With PW91, we obtain for Ba<sub>2</sub>CdO<sub>2</sub>Se<sub>2</sub>Zn (space group Pm, #6) (remark: doubtful: it includes the strain energy of another functional's geometry) a ΔE<sub>mix</sub> vs. Pm BaZnOSe and Pm BaCdOSe of 8.723 meV per atom. Calculations on Ba4ZnCd3O4Se4 (space group Pm) with PW91 (remark: doubtful: it includes the strain energy of another functional's geometry) yield a ΔE<sub>mix</sub> vs. Pm BaZnOSe and Pm BaCdOSe of 3.452 meV per atom.